DFT results

Crystal; Theory; Remark; Result
fcc Au(100) on a cubic TlBr(110) substrate, coincidence cell 3; r2SCAN+rVV10; this method failed a lab check: work of separation; work per unit area to separate the interface into two free surfaces 0.801 J m⁻²
rock-salt KF(100) on a rhombohedral SrCN₂(01-12) substrate; r2SCAN+rVV10; -; "work per unit area to separate the interface into two free surfaces 0.397 J m⁻²; shortest interfacial contact distance 2.55 Å; interface dipole potential -1.28 eV"
Fm-3m Al(110) on Fm-3m CdO(100), fit 2; r2SCAN+rVV10; this method failed a lab check: work of separation; work per unit area to separate the interface into two free surfaces 1.63 J m⁻²
rock-salt LiF(100) on a cubic CsF(100) substrate; r2SCAN+rVV10; -; "work per unit area to separate the interface into two free surfaces 0.270 J m⁻²; shortest interfacial contact distance 1.87 Å; interface dipole potential 0.778 eV"